Computed values

r2SCAN+rVV10 predicts that the reaction C5H9O2* + H* → tBuCOOH at a full inhibitor layer of pivalic acid (bound by tBuCOOH + OH* → C5H9O2* + H2O; 3.6 per nm²) on amorphous Al<sub>2</sub>O<sub>3</sub> surface with an OH density of 7.2 nm⁻² (1.11 nm² cell) (remark: one patch of a glass that a learned potential made; the slab has a lower form) has a q<sub>B</sub>(reacting Al, TS) from Bader charge analysis of 2.59 e and a q<sub>B</sub>(reacting H, TS) from Bader charge analysis of 0.63 e.